DFT results

1. PbGeS$_2$ (Pmc2$_1$): r2SCAN, of the electrons alone Δn 0.215, refractive index (RI) 3.405
2. BaBr2Cl4 (C2/m): r2SCAN, of the electrons alone, at long wavelengths Δn 0.945
3. Cs$_2$RbYF$_6$ (Fm$\bar{3}$m): HSE06, of the electrons alone, at long wavelengths Δn 0.000, refractive index (RI) 1.430
4. demicheleite-(I) (BiSI) (Pnma): r2SCAN, of the electrons alone, at long wavelengths Δn 0.649, refractive index (RI) 2.947
5. Na$_2$TlBi (Fm$\bar{3}$m): r2SCAN, of the electrons alone Δn 0.000, refractive index (RI) 6.453
6. HgIn$_4$P$_4$S (R3m): r2SCAN, of the electrons alone, at long wavelengths Δn 0.046, refractive index (RI) 3.081
7. 1T-zirconium disulfide (P$\bar{3}$m1): r2SCAN, of the electrons alone, at long wavelengths Δn 0.840, refractive index (RI) 2.845; vs expt.: refractive index = 3.14 (in the basal plane)
8. BaLaAgBr6 (P-6): r2SCAN, of the electrons alone Δn 0.028, refractive index (RI) 2.030
9. Rb$_3$Au$_3$P$_2$ (R$\bar{3}$m): r2SCAN, of the electrons alone, at long wavelengths Δn 0.531, refractive index (RI) 2.607
10. kyawthuite (bismuth antimonate): HSE06, of the electrons alone, at long wavelengths Δn 0.115, refractive index (RI) 2.147
11. niobium oxide dichloride (C2): r2SCAN, of the electrons alone Δn 0.583, refractive index (RI) 2.203
12. vanadium pentoxide (P4/nmm): r2SCAN, of the electrons alone, at long wavelengths Δn 0.523, refractive index (RI) 2.349; vs expt.: V2O5 (Pmmn): refractive index = 2.42
13. Li$_4$Ge$_3$Te$_6$ (C2): r2SCAN, of the electrons alone, at long wavelengths Δn 0.529, refractive index (RI) 3.182
14. CsHgScSe3 (Cmcm): r2SCAN, of the electrons alone, at long wavelengths Δn 0.637, refractive index (RI) 2.521
15. Au$_3$NbSe$_4$ (P$\bar{4}$3m): r2SCAN, of the electrons alone, at long wavelengths Δn 0.000, refractive index (RI) 2.849
16. TlCuMgTe$_2$ (I$\bar{4}$m2): r2SCAN, of the electrons alone Δn 0.051, refractive index (RI) 3.060
17. LiTaN2 (I41/amd): r2SCAN, of the electrons alone, at long wavelengths Δn 0.316, refractive index (RI) 3.152
18. CsICl (I4/mmm): r2SCAN, of the electrons alone, at long wavelengths Δn 0.605, refractive index (RI) 1.803
19. KHgAs (Cmcm): r2SCAN, of the electrons alone, at long wavelengths Δn 0.723, refractive index (RI) 2.714
20. ZrBr$_2$Cl$_2$ (Cmmm): r2SCAN, of the electrons alone, at long wavelengths Δn 0.283, refractive index (RI) 1.957
21. celestine (strontium sulfate) (Pnma): HSE06, of the electrons alone, at long wavelengths Δn 0.009, refractive index (RI) 1.607; vs expt.: size of the birefringence = 0.009 (celestite, single crystal, at 589 nm), refractive index = 1.62 (celestite, at 589 nm, single value)
22. Pt$_3$P$_2$S$_8$ (P$\bar{3}$m1): r2SCAN, of the electrons alone, at long wavelengths Δn 0.004, refractive index (RI) 2.442
23. monoclinic NaSbS2 (C2/c): r2SCAN, of the electrons alone, at long wavelengths Δn 0.538, refractive index (RI) 2.710
24. Li$_3$ClF$_6$ (Cm): HSE06, of the electrons alone, at long wavelengths Δn 0.203, refractive index (RI) 1.471